{"compound": "substitutional Pt on the W site in amorphous W39Si23N38", "system": "mean value over the sites sampled", "method": "PBEsol on r2SCAN geometries", "remark": "not checked against measurements; a learned potential made the glass; sites were chosen for an easy hop of the host's atom", "Em (hop into adjacent W vacancy) [eV]": 1.26}